r²SCAN-L gives Va_Ga (q = 0) (next to 1 Hf and 8 Ti) in ordered Hf₀.₅Ti₁.₅Ga in Pmc2₁, orthorhombic (24-atom supercell, elemental reference states) (remark: doubtful: it includes the strain energy of another functional's geometry) a defect formation energy of 2.65 eV.
DFT-r2SCAN gives Na_La (q = 0) in NaSr₂LaS₄ in P2/m, monoclinic (32-atom supercell, elemental reference states) a defect formation energy of 6.58 eV.
DFT (LDA) gives a neutral Mg vacancy (next to 4 Ag, 8 Mg and 2 Zn) in Mg5Ag2Zn in Pbam (32-atom cell, from the pure elements) (remark: doubtful: it includes the strain energy of another functional's geometry) a defect formation energy of 0.60 eV.
r²SCAN+D3(BJ) predicts that Sn_Ti (q = 0) in ZrTi₂SnSe₈ in C2/m, monoclinic (36-atom supercell, elemental reference states) has a defect formation energy of 2.73 eV.
HSE06+D3(BJ) gives Hᵢ (q = 0) in Sr₂TeBr₂ in R-3m, rhombohedral (35-atom supercell, elemental reference states) (remark: doubtful: it includes the strain energy of another functional's geometry) a defect formation energy of 1.80 eV.
DFT-HSE06 predicts that Sc_Al (q = 0) (6-fold site) in Sc₃NiAl₅ in P31m, trigonal (27-atom supercell, elemental reference states) (remark: doubtful: it includes the strain energy of another functional's geometry) has a defect formation energy of 1.40 eV.
DFT-HSE06 predicts that Pt_Zr (q = 0) (4-fold site) in Zr₆PtGe₂ in P31m, trigonal (27-atom supercell, elemental reference states) (remark: doubtful: it includes the strain energy of another functional's geometry) has a defect formation energy of -0.57 eV.
DFT-HSE06 gives Va_S (q = 0) (next to 3 Co and 1 Mg) in ordered Mg₀.₅Zn₀.₅Co₂S₄ in F-43m, cubic (28-atom supercell, elemental reference states) (remark: doubtful: it includes the strain energy of another functional's geometry) a defect formation energy of 2.85 eV.